{"formula": "Hf₃SnS₈", "sg": "P2/m", "case": "freestanding sheet, 2L", "xc": "rVV10", "electron effective mass [m_e]": 0.33}
{"formula": "Lu₃Te₂SeH₃", "sg": "R32", "xc": "r2SCAN+rVV10", "remark": "doubtful", "electron effective mass [m_e]": 0.23}
{"formula": "HfH₂Se₂", "sg": "C2/m", "xc": "DFT-PBEsol", "remark": "doubtful: it relaxed to a cell whose proportions differ from the given one's by over 8%", "electron effective mass [m_e]": 0.43}
{"formula": "Mg₂Hg₂TeSe₃", "sg": "Pm", "xc": "DFT-PBEsol", "electron effective mass [m_e]": 0.07}
{"formula": "Sr₂SnI₆", "sg": "C2/m", "case": "freestanding sheet, 2L", "xc": "rVV10", "electron effective mass [m_e]": 0.50}
{"formula": "InSbS", "sg": "C2/m", "case": "sheet, 1 layer", "xc": "r2SCAN+D3(BJ)", "electron effective mass [m_e]": 0.27}
{"formula": "In₃AlP₂As₂", "sg": "Cmm2", "xc": "DFT (LDA)", "electron effective mass [m_e]": 0.04}
{"formula": "HgZnS2", "sg": "Cm", "xc": "DFT-PBEsol", "electron effective mass [m_e]": 0.07}